{"formula": "KScO₂", "sg": "R3̄m", "case": "O vacancy", "xc": "HSE", "remark": "further charges may be stable", "double donor level (+/2+) above Ev [eV]": 2.83, "double donor level (+/2+) below Ec [eV]": 2.54, "donor level (0/+) above Ev [eV]": 4.18, "donor level (0/+) below Ec [eV]": 1.18}
{"formula": "AlAs", "case": "Be migration by the interstitial mechanism, zinc-blende, charge +2", "xc": "HSE", "activation energy for 3D migration [eV]": 0.96}
{"formula": "double perovskite La₂MgGeO₆", "case": "Er substitutional on La, at the defect's most favorable μ limit", "xc": "r2SCAN with HSE06 band edges", "energy of formation for net charge +2 with the electron chemical potential at the VBM [eV]": -0.57, "energy of formation for net charge +1 with the electron chemical potential at the VBM [eV]": 0.02, "energy of formation for net charge 0 with the electron chemical potential at the VBM [eV]": 0.69}
{"formula": "Sb2S3", "sg": "C2/m", "case": "S and Sb on each other's sites, charge: 0", "xc": "r2SCAN+rVV10", "antisite pair formation energy (nearby sites) [eV]": 1.56}